BaRhZn₂ (R3m)
functional: GGA-PBEsol
electron-phonon resistivity at 300 K: 41 μΩ-cm

TiNbSi₂As₂ (P4mm)
functional: r²SCAN
electron-phonon resistivity at 300 K: 27 μΩ-cm

Ti₇TaC₄ (R3m)
functional: GGA-PBEsol
remark: doubtful
electron-phonon resistivity at 300 K: 62 μΩ-cm

Ca₂Cu₃Si (R-3m)
functional: r²SCAN
electron-phonon resistivity at 300 K: 23 μΩ-cm

Ru₅Cu₃ (Amm2)
functional: GGA-PBEsol
electron-phonon resistivity at 300 K: 50 μΩ-cm

SrIr₂Ge₂ (I4/mmm)
functional: r²SCAN
electron-phonon resistivity at 300 K: 18 μΩ-cm

RhIn2 (Fm-3m)
functional: r²SCAN
electron-phonon resistivity at 300 K: 8 μΩ-cm

AuAgCu (I4mm)
functional: GGA-PBEsol
electron-phonon resistivity at 300 K: 3 μΩ-cm